First-principles data

r2SCAN predicts that a pair made of C in an interstitial position and O in an interstitial position (C_i–O_i) in Si-I (charge 0, Cs symmetry, local vibrational mode: the 4th highest of 5, mostly of atoms other than the defect's C and O) has a fraction of the mode's kinetic energy on a Si atom 1.78 Å from the defect's C atom (larger fraction of 2 such atoms) of 0.49, a kinetic energy distribution (KED) fraction for one silicon atom 1.76 Å from the defect's carbon of 0.20, a kinetic energy distribution (KED) fraction for the O atom in the defect of 0.09, a kinetic energy fraction of the mode localized on the smaller contributor of the 2 Si neighbors at 1.78 Å from the defect C of 0.07 and a kinetic energy distribution (KED) fraction for one silicon atom 1.75 Å from the defect's oxygen of 0.03.
HSE06 gives Sn on Zr's site in monoclinic ZrO2 (P21/c) (charge +1, spin 1/2, about C1 symmetry, nucleus: Zr with 7 O at 2.04 to 2.25 Å, 2.22 Å from the atom with the most spin) (remark: the isotropic part lacks core polarization) a ⁹¹Zr anisotropic hyperfine coupling constant b (A∥ = a + 2b) of 0.49 MHz.